{"formula": "Ba3In2As4", "sg": "Pnnm, #58", "xc": "HSEsol", "formation energy [eV atom⁻¹]": -1.02}
{"formula": "Mg7Hg6MoTe13I", "sg": "R3", "xc": "r²SCAN+rVV10", "net magnetic moment μ [μ_B/atom]": 0.00}
{"formula": "Li10Mg3Zn7N10", "sg": "P-4m2, #115", "xc": "r²SCAN", "shear modulus μ [GPa]": 94, "E [GPa]": 224}
{"formula": "TiV2O7", "sg": "Pa-3, #205", "xc": "r²SCAN", "calculated density [g/cm3]": 2.76, "formation energy ΔE_cp relative to the most competing phases [meV per atom]": -18, "cohesive energy [eV atom⁻¹]": 6.14}
{"formula": "Ir2W3O12", "sg": "Cmm2, #35", "xc": "r²SCAN", "formation energy [eV atom⁻¹]": -1.72}
{"formula": "Zr5Pd5Cu2Au8", "sg": "P2/c", "xc": "r²SCAN", "bulk modulus K [GPa]": 162}
{"formula": "Rb2AgVSe4", "sg": "Fddd, #70", "xc": "r²SCAN+rVV10", "net magnetic moment μ [μ_B/atom]": 0.00}
{"formula": "TlHf2GeTe2", "sg": "P6_3/mmc, #194", "xc": "r²SCAN+rVV10", "atomic volume [Å^3/atom]": 26.5}
{"formula": "Sc2Ti5Al13", "sg": "P4/mmm, #123", "case": "(001) facet", "xc": "r²SCAN", "surface formation energy [J m-2]": 1.38}
{"formula": "ThCoH2", "sg": "Cmcm, #63", "xc": "r²SCAN", "site magnetic moment (max.) [μ_B]": 1.30, "saturation magnetic polarisation J_s [T]": 0.24, "modulus of the electron spin polarization P(E_F) [%]": 55, "FM stabilisation energy against the most favourable competing order [meV per magnetic atom]": 36}
{"formula": "Hf6N2Po", "sg": "C222_1, #20", "xc": "GGA-PBEsol", "bulk modulus K [GPa]": 143}
{"formula": "Ca2MgPd2", "sg": "Immm, #71", "xc": "r²SCAN", "formation energy [eV atom⁻¹]": -0.66}
{"formula": "Bi3GeVMoO12", "sg": "P2_1/m, #11", "xc": "r²SCAN", "bulk modulus K [GPa]": 34}
{"formula": "Cu3ZnInSnO6", "sg": "P-6c2, #188", "xc": "HSE", "computed E_gap [eV]": 1.83}
{"formula": "Rb4CrSe4", "sg": "P42/nmc", "xc": "r²SCAN+rVV10", "atomic volume [Å^3/atom]": 35.3}
{"formula": "Mn2Rh3AgIn2", "sg": "Pmmn, #59", "case": "(001) facet", "xc": "r²SCAN", "work function φ [eV]": 4.61}